DFT results

SevenNet-0 (machine-learned potential) predicts that WTaC2 [Imm2, no. 44] has an E_f of -0.18 eV/atom.
PW91 predicts that TaPI [P-6m2, no. 187] (remark: doubtful: it includes the strain energy of another functional's geometry) has an E_f of -0.20 eV/atom.
PBE+D3 predicts that Cs2BaPbCl6 [P4/mmm] has an E_f of -2.08 eV/atom.
DFT-r2SCAN predicts that Al2BiYO6 [P-3m1, no. 164] has an E_f of -2.85 eV/atom.
BLYP gives ordered MgCu2S1.5Se1.5 [P3m1, no. 156] (remark: doubtful: it includes the strain energy of another functional's geometry) an E_f of -0.54 eV/atom.
DFT-PBEsol gives MnMoB4 [Pmmm, no. 47] an E_f of -0.31 eV/atom.
PET-MAD-S 1.6 (machine-learned potential) gives Sn8AuPd [C222, no. 21] an E_f of -0.06 eV/atom.
DFT (LDA) predicts that Co5IrTa2 [Amm2, no. 38] has an E_f of -0.38 eV/atom.
DFT-PBEsol predicts that ordered AlSb0.5As0.5 [R3m, no. 160] has an E_f of -0.24 eV/atom.
DFT-PBE gives GeHf5N8 [I-4, no. 82] an E_f of -1.21 eV/atom.
DFT-PBE gives W4PCl [P4mm, no. 99] (remark: doubtful: it includes the strain energy of another functional's geometry) an E_f of 0.10 eV/atom.
DFT-PBE predicts that ordered Hf0.5Ti0.5Si [Cmmm, no. 65] has an E_f of -0.46 eV/atom.